Calculated properties

1. amorphous MoO3 slab with a surface OH density of 4.1 per nm², modeling the native oxide on molybdenum, reaction [C2H5O]* + MoCl5 → Cl* + [C2H5O]MoCl4 at a full inhibitor layer of ethanol (bound by EtOH + OH* → C2H5O* + H2O; 3.4 per nm²), surface cell area 1.46 nm², p = 10 Pa: transition-state theory on HSE06-D3(BJ)//r2SCAN+rVV10 (remark: not checked against measurements; from a constrained structure, not a true saddle; one patch of a glass that a learned potential made; the products lie above the transition state; with estimated vibrations) Arrhenius activation energy at 400 °C, relative to the adsorbed state 0.54 eV, log10 k_fwd (k_fwd in s⁻¹, adsorbed reactant) at 400 °C 9.2, log10 γ (γ = reaction probability per collision) at 400 °C -0.1
2. amorphous SiO2 with 4.1 OH per nm², reaction O-H* + SiH3(nBu) → O-SiH2(nBu)* + H2 (SiH3(nBu) = butylsilane), 1.45 nm² cell, gas at 10 Pa: transition-state theory on r2SCAN+rVV10 (remark: this method missed its lab check on sticking probabilities; one patch of a glass that a learned potential made; the slab has a lower form) Arrhenius activation energy at 250 °C, relative to the adsorbed state 1.32 eV, log10 of the forward prefactor in s⁻¹ at 250 °C, with the adsorbed state as the initial state 11.2, log10 k_fwd (k_fwd in s⁻¹, adsorbed reactant) at 250 °C -1.6, log10 of the reverse rate constant in s⁻¹ at 250 °C -11.5, log10 γ (γ = reaction probability per collision) at 250 °C -13.1